Computed values

[PBEsol] hexagonal Ti3Co3Ge2Si in P-6, hexagonal, -1% biaxial strain in the (0001) plane: ε_zz (z normal to the (0001) plane) = 1.000 %
[PBE+D3(BJ)] trigonal Ga3B3N5As in P3m1, trigonal, -0.8% biaxial strain in the (0001) plane: ε_zz (z normal to the (0001) plane) = 0.057 %
[PBEsol] K3Sb in P63/mmc, -1% biaxial strain in the (0001) plane: ε_zz (z normal to the (0001) plane) = 0.283 %
[PBE] alpha-quartz silicon(IV) oxide, +2% biaxial strain in the (0001) plane: ε_zz (z normal to the (0001) plane) = -0.422 %
[PBEsol] beta-trisilicon tetranitride in P6_3/m, hexagonal, +1% biaxial strain in the (0001) plane: ε_zz (z normal to the (0001) plane) = -0.399 %
[PBEsol] MgZnSSe in P3m1, -1.2% biaxial strain in the (0001) plane: ε_zz (z normal to the (0001) plane) = 0.996 %
[PBEsol] trigonal Hf3Ru3BiAs2 in P3, trigonal, +1.5% biaxial strain in the (0001) plane: ε_zz (z normal to the (0001) plane) = -1.578 %
[PBE+D3(BJ)] trigonal ordered W0.5Mo0.5STe in P3m1, trigonal, +3% biaxial strain in the (0001) plane: ε_zz (z normal to the (0001) plane) = -1.100 %
[PBE] trigonal ordered In0.5Ga0.25Al0.25O in P-31m, trigonal, -1.5% biaxial strain in the (0001) plane: ε_zz (z normal to the (0001) plane) = 0.323 %
[PBE+D3(BJ)] trigonal TiW2NbS8 in P3m1, trigonal, -1% biaxial strain in the (0001) plane: ε_zz (z normal to the (0001) plane) = 0.330 %
[LDA] trigonal In3P2As in P3m1, trigonal, +1% biaxial strain in the (0001) plane: ε_zz (z normal to the (0001) plane) = -0.553 %
[PBE] trigonal titanium(IV) oxide (TiO2) in P3_221, trigonal, +2.4% biaxial strain in the (0001) plane: ε_zz (z normal to the (0001) plane) = -3.196 %
[PBE] hexagonal close-packed iridium, -2% biaxial strain in the (0001) plane: ε_zz (z normal to the (0001) plane) = 1.762 %
[rev-vdW-DF2] trigonal W3VS5Se3 in P3m1, trigonal, +1% biaxial strain in the (0001) plane: ε_zz (z normal to the (0001) plane) = -0.433 %
[PBE] rhombohedral indium gallium zinc oxide (InGaZnO4) in R3m, rhombohedral, -1.6% biaxial strain in the (0001) plane: ε_zz (z normal to the (0001) plane) = 1.484 %
[r2SCAN] MnTiO3 in R3c, -1.5% biaxial strain in the (0001) plane: ε_zz (z normal to the (0001) plane) = 1.479 %
[r2SCAN] hexagonal YFO (YFeO3) in P6_3/mmc, hexagonal, +1.5% biaxial strain in the (0001) plane (remark: not the ground state): ε_zz (z normal to the (0001) plane) = -1.822 %
[PBE] trigonal MgZn2O3 in P3m1, trigonal, +1.5% biaxial strain in the (0001) plane: ε_zz (z normal to the (0001) plane) = -1.535 %
[LDA] rhombohedral ordered Ge1.5Si1.5N4 in R3, rhombohedral, +1.6% biaxial strain in the (0001) plane: ε_zz (z normal to the (0001) plane) = -0.795 %
[PBEsol] phenacite-type trigermanium tetranitride, +1.2% biaxial strain in the (0001) plane: ε_zz (z normal to the (0001) plane) = -0.554 %
[PBEsol] rhombohedral Zn7S4Se3 in R3m, rhombohedral, +2.4% biaxial strain in the (0001) plane: ε_zz (z normal to the (0001) plane) = -1.485 %
[PBE+D3(BJ)] CdCl2-type nickelous chloride, -2% biaxial strain in the (0001) plane: ε_zz (z normal to the (0001) plane) = 1.337 %
[rVV10] trigonal Hf3VS8 in P-3m1, trigonal, +2% biaxial strain in the (0001) plane: ε_zz (z normal to the (0001) plane) = -1.298 %
[LDA] trigonal TiSi7C8 in P3m1, trigonal, -1.5% biaxial strain in the (0001) plane: ε_zz (z normal to the (0001) plane) = 0.453 %